{"compound": "monoclinic Rb3CeF6", "space_group": "P21/c", "method": "r2SCAN+U", "shortest Ce–F bond length [Å]": 2.30, "shortest Rb–F bond length [Å]": 2.72}
{"compound": "triclinic C24H18Cl4N2O8", "space_group": "P-1", "method": "r2SCAN+rVV10", "formation energy [eV/atom]": -0.30}
{"compound": "IrF4", "space_group": "P212121", "method": "r2SCAN", "modulus of elasticity in shear [GPa]": 26.0, "Young modulus [GPa]": 65.3, "Poisson's coefficient ν": 0.25, "ρ [g/cm3]": 7.10, "modulus of hydrostatic compression [GPa]": 44.4, "elastic anisotropy (universal index)": 0.52}
{"compound": "orthorhombic Au5In3", "space_group": "Cmmm", "method": "r2SCAN", "formation energy [eV/atom]": -0.11}